an O dangling bond (backed by one Ge) with added H near the interface of GeO2 on Ge(001) (distance from interface 2 into the amorphous GeO2: 5.0 Å) was studied in r²SCAN (remark: one site in one model; shallow levels aren't counted; a lower structure may be missing), where its stable charge across the gap of Ge equals 0.00 e.